Relaxed structures from a DFT study of Cu on La's site in La2O3 (P-3m1)

They can include metastable forms, forms that only their symmetry keeps from distorting, and reference structures, such as a clean host or a free molecule. Many lattices were held, and may come from another functional. Learned potentials proposed many of the starting structures, and made any amorphous part.

A supercell with the defect (1 Cu, 47 La and 72 O atoms, charge -2), relaxed in r2SCAN:
120
Lattice="0 13.6321 0 11.8057 -6.816 0 0 -6.816 -12.254" pbc="T T T"
O 9.836 -3.427 -12.251
O 9.872 -10.238 -12.246
O 7.88 -6.814 -12.232
O 1.966 -3.046 -12.17
O 11.553 -0.151 -12.15
O 3.919 0.042 -12.25
O 7.818 -0.035 -12.217
O 4.168 -6.95 -12.132
La 9.819 -7.962 -10.77
La 0.001 -4.513 -10.827
La 3.933 -4.527 -10.811
La 5.917 -1.142 -10.762
La 7.87 2.242 -10.753
La 1.965 5.747 -10.849
La 5.882 -7.951 -10.743
La 7.877 -4.574 -10.741
La 11.798 -4.533 -10.727
La 1.974 -1.101 -10.729
La 9.852 -1.135 -10.748
La 3.933 2.275 -10.723
O 1.962 -5.616 -10.182
O 7.866 -9.135 -10.112
O 11.785 -9.054 -10.081
O 5.902 -5.655 -10.064
O 9.85 -5.686 -10.071
O 3.958 -2.257 -10.069
O 7.861 -2.324 -10.101
O 5.886 1.131 -10.074
O 1.962 1.211 -10.075
O 9.839 1.164 -10.076
O 0.037 4.531 -10.073
O 3.895 4.523 -10.08
O 9.765 -7.981 -8.364
O 0.001 -4.523 -8.352
O 1.969 5.79 -8.415
O 5.896 -7.949 -8.287
O 7.871 -4.563 -8.278
O 3.932 -4.537 -8.326
O 5.968 -1.16 -8.349
O 9.837 -1.125 -8.279
O 7.871 2.255 -8.288
O 11.803 -4.54 -8.223
O 1.977 -1.087 -8.227
O 3.925 2.261 -8.221
La 11.772 -9.051 -7.661
La 3.974 -2.249 -7.652
La 9.863 1.153 -7.656
La 7.842 4.524 -7.658
La 0.058 4.59 -7.658
La 3.873 4.578 -7.666
La 1.956 8.005 -7.693
La 5.889 -5.676 -7.646
La 9.839 -5.729 -7.622
La 7.896 -2.297 -7.65
La 5.904 1.093 -7.631
La 1.951 1.167 -7.544
O 1.979 3.744 -6.276
O 11.546 -6.982 -6.245
O 4.201 -0.147 -6.192
O 0.03 6.886 -6.167
O 7.849 -6.856 -6.118
O 1.97 -3.378 -6.114
O 5.909 -3.414 -6.122
O 9.815 -3.408 -6.072
O 7.872 -0.015 -6.086
O 5.904 3.382 -6.078
O 9.839 3.407 -6.126
O 3.923 6.841 -6.124
O 1.947 1.171 -4.957
La 1.983 -1.148 -4.661
La 3.975 2.282 -4.652
La 1.983 5.734 -4.655
La 9.818 -7.977 -4.641
La 7.875 -4.56 -4.608
La 3.942 -4.531 -4.621
La 11.746 -4.494 -4.61
La 5.92 -1.145 -4.621
La 9.833 -1.131 -4.614
La 7.866 2.255 -4.609
La 5.893 5.663 -4.61
La 0.006 9.122 -4.619
O 9.824 -5.713 -3.988
O 9.853 1.144 -3.955
O 3.924 4.518 -3.961
O 0.018 4.599 -4.007
O 5.901 7.938 -3.953
O 1.968 8.014 -3.96
O 0.031 11.397 -3.956
O 3.929 -2.271 -3.949
O 7.901 -2.299 -3.938
O 5.903 1.139 -3.933
O 7.836 4.515 -3.945
O 11.734 -4.482 -2.284
O 7.891 -4.573 -2.151
O 5.948 -1.16 -2.175
O 9.856 -1.135 -2.155
O 1.974 -0.974 -2.207
O 3.811 2.205 -2.199
O 7.864 2.254 -2.154
O 1.982 5.736 -2.224
O 5.871 5.656 -2.153
O 9.81 5.654 -2.196
O 0.001 9.142 -2.181
O 3.947 9.104 -2.18
Cu 2.756 0.693 -2.084
La 9.93 -5.694 -1.537
La 7.9 -2.299 -1.508
La 3.948 -2.245 -1.512
La 5.879 1.106 -1.504
La 9.87 1.152 -1.505
La 0.064 4.51 -1.542
La 3.855 4.498 -1.518
La 7.857 4.531 -1.509
La 5.894 7.94 -1.504
La 1.963 7.989 -1.512
La 0.026 11.448 -1.52
O 1.981 10.313 -0.08
O 5.838 3.354 -0.034
O 0.011 6.91 -0.01
O 5.89 10.195 -0.016
